First-principles data

formula; symmetry; functional; result
tetragonal Fe4IrGa; P4/mmm; r2SCAN; "real part ε1 of the complex permittivity for 633 nm light -1.1; imaginary part of the dielectric function at 633 nm 24"
hexagonal SmRh3; P6_3/mmc; r2SCAN; "smallest rhodium–rhodium separation d_min 2.62 angstrom; dNN(Sm–Rh) 3.02 angstrom"
monoclinic AsP3; Cm; r2SCAN+rVV10; "in-plane electron effective mass 0.19 m0; electron density-of-states effective mass 0.32 m0; conduction band effective density of states Nc at 300 K 4.6e+18 cm^-3; spacing of the two lowest CBs 0.78 eV; mh 0.21 m0; effective hole mass in the layer plane 0.16 m0"
orthorhombic NdNiGa4; Cmcm; r2SCAN; resistivity × MFP, worst axis 27.5 ×10⁻¹⁶ Ω m²
Nb2N; Pnnm; r2SCAN; bulk modulus K 264 GPa
cubic Mg6Ni7Al16; Fm-3m; r2SCAN; "CIELAB lightness L* 83; a* coordinate in CIELAB color space 0.00; b* coordinate in CIELAB colour space 4; chroma in the CIE L*a*b* colour space 4"
orthorhombic Sr3Pd2Au2Ge4; Immm; r2SCAN; "partial DOS of Sr 4d states at EF per eV and Sr atom 0.45; partial DOS of Pd 4d states at EF per eV and Pd atom 0.30; partial DOS of Au 5d states at EF per eV and Au atom 0.19; partial DOS of Ge 4s states at EF per eV and Ge atom 0.039; partial DOS of Ge 4p states at EF per eV and Ge atom 0.73"
monoclinic La4PdO7; C2/m; r2SCAN + SOC; "VB spin splitting 0.00 meV; VB spin-splitting coefficient α 0.00 eV Å; conduction-electron spin splitting 0.00 meV; CB spin-splitting coefficient α 0.00 eV Å"